With DFT-PBEsol, we obtain for Cu2CoIrS4 [No. 6] a mean electron mass of 0.45 m_e.
With DFT-HSE06, we obtain for YTlSSe [No. 186] (remark: doubtful) a mean electron mass of 0.44 m_e.
Calculations on InAl2As2Sb [I-4m2] with DFT (LDA) yield a mean electron mass of 0.06 m_e.
With DFT-r2SCAN, we obtain for HfZrTi2O8 [P2] a mean electron mass of 2.30 m_e.
With SCAN, we obtain for SrGa2S4 [No. 97] a mean electron mass of 0.43 m_e.
Calculations on CdPSe2S [No. 12] with rVV10 yield a mean electron mass of 0.20 m_e.
Calculations on Ag2AlBS4 [C2] with DFT-r2SCAN yield a mean electron mass of 0.25 m_e.
With DFT (LDA), we obtain for a 2D form of Hf3Zr2S5Se5 [No. 8] (1L) (remark: doubtful) a mean electron mass of 0.38 m_e.
With HSE06+D3, we obtain for a 2D form of InSiTe3 [No. 162] (3-layer stack) a mean electron mass of 0.28 m_e.
Calculations on a 2D form of ThOPo [No. 129] (2-layer stack) with HSE06+D3(BJ) yield a mean electron mass of 0.25 m_e.
Calculations on GdY3Sc4O12 [Pm] with DFT-HSE06 yield a mean electron mass of 1.91 m_e.
Calculations on Ba3CaZn2N2Sb2 [No. 6] with WC yield a mean electron mass of 0.82 m_e.
With DFT-PBEsol, we obtain for Al2Ga2Se4TeS [No. 1] (remark: doubtful) a mean electron mass of 0.40 m_e.
With r2SCAN+D3(BJ), we obtain for ScBi2SbTe6 [No. 6] (remark: doubtful) a mean electron mass of 0.36 m_e.
Calculations on Pb3CdS2Se2 [No. 166] with N12 (remark: doubtful) yield a mean electron mass of 0.25 m_e.
Calculations on 2H-MoSSe [No. 186] with r2SCAN+D3(BJ) yield a mean electron mass of 0.59 m_e.
With DFT-PBEsol, we obtain for TlInB2O6 [No. 148] a mean electron mass of 0.44 m_e.
Calculations on a sheet of PbAt2 [R-3m] (1 layer) with LAK yield a mean electron mass of 0.19 m_e.
Calculations on Ba2In2O5 [No. 12] with DFT-r2SCAN yield a mean electron mass of 0.33 m_e.
Calculations on Hf2SnS5Se [Cm] with HSE06+D3 yield a mean electron mass of 0.54 m_e.
With PBEsol+D3(BJ), we obtain for CsCaSbCl6 [No. 149] a mean electron mass of 1.36 m_e.
Calculations on Cd2Si2PAs3 [No. 5] with DFT-HSE06 yield a mean electron mass of 0.14 m_e.
Calculations on K2Au2ZrTe4 [No. 21] with BLYP yield a mean electron mass of 0.25 m_e.
Calculations on Ge2O3 [R-3] with DFT-HSE06 yield a mean electron mass of 1.13 m_e.
Calculations on Ti4Co3IrAs4 [No. 215] with r2SCAN+rVV10 yield a mean electron mass of 2.01 m_e.
With rVV10, we obtain for a 2D form of Nb3TeCl7 [No. 164] (2-layer stack) (remark: doubtful: the result may have an error that comes from the set-up or the analysis) a mean electron mass of 2.25 m_e.
With DFT-PBEsol, we obtain for In3Al2PAs4 [No. 44] a mean electron mass of 0.05 m_e.
Calculations on InGaSTe [No. 160] with TM yield a mean electron mass of 0.14 m_e.
Calculations on Sr2ZnO2I2 [No. 139] with DFT (LDA) yield a mean electron mass of 0.32 m_e.
With r2SCAN+D3(BJ), we obtain for Mg2Zn3S4Se [No. 119] a mean electron mass of 0.22 m_e.
With DFT-PBEsol, we obtain for Sr6As3P [Cm] a mean electron mass of 0.43 m_e.
Calculations on Sr4PoS3 [Pm-3m] with SG4 yield a mean electron mass of 0.38 m_e.